first intermediate in the aqueous oxidation of the Si-Sn bond of SiH3-SnH3 (a cluster model of SiGeSn) by HO2⁻, 3 further explicit waters, etchant at 1 mol/L, multistep oxidation; at this point: adduct by ωB97M-V/SMD//B3LYP-D4 => Wiberg bond index of the Si–Sn bond to the leaving group 0.89, intrinsic atomic orbital partial charge on the central silicon atom 0.49 e, IAO partial charge of the leaving tin atom 0.40 e, Wiberg bond index (WBI) for the new Si-O bond 0.34
intermediate 2 for H2O2 oxidation of the Si-Sn bond of SiF3-SnH3 (SiGeSn cluster model) in aqueous solution, 3 further explicit waters, etchant at 1 mol/L, multistep oxidation; at this point: adduct by ωB97M-V/SMD//B3LYP-D4 => Wiberg bond index of the Si–Sn bond to the leaving group 0.79, intrinsic atomic orbital partial charge on the central silicon atom 1.61 e, IAO partial charge of the leaving tin atom 0.32 e